crystal; system; functional; remark; result
Ti-substituted Pca2₁ HfO2, 6.25% of cation sites; Hf30Ti2O64 SQS supercell, one configuration, matched to the polar phase's (001) plane at -1% biaxial strain, own lowest-energy orientation; r2SCAN+rVV10; -; "mean qB(Ti) 2.36 e; mean qB(Hf) 2.73 e; mean qB(O) -1.35 e"
monoclinic (P21/c) ZrO2 with Ti on 6.25% of the cation sites; clamped to the polar phase's (001) plane at +1% biaxial strain, in its own lowest orientation, one quasi-random Zr30Ti2O64 cell; r2SCAN+rVV10; -; "mean qB(Ti) 2.34 e; mean qB(Zr) 2.68 e; mean qB(O) -1.33 e"
Ti-doped t-ZrO2 (P42/nmc, 12.5% Ti on cation sites); Zr28Ti4O64 SQS supercell, one configuration, matched to the polar phase's (111) plane at +2% biaxial strain, own lowest-energy orientation; r2SCAN+rVV10; the tetragonal cell is distorted, and is tetragonal only on average; "mean qB(Ti) 2.35 e; mean qB(Zr) 2.69 e; mean qB(O) -1.32 e"
Ti-doped t-Hf0.5Zr0.5O2 (P42/nmc, 6.25% Ti on cation sites); Hf15Zr15Ti2O64 SQS supercell, one configuration, matched to the polar phase's (001) plane at -3% biaxial strain, own lowest-energy orientation; r2SCAN+rVV10; -; "mean qB(Ti) 2.33 e; mean qB(Hf) 2.73 e; mean qB(Zr) 2.69 e; mean qB(O) -1.34 e"